Calculated properties

r2SCAN run on W2Ru5AlB2 [P4/mbm] finished: 2p-projected electron count per B site in the occupied bands = 2.4, B 2p-band center vs. E_F (occupied states) = -5.03 eV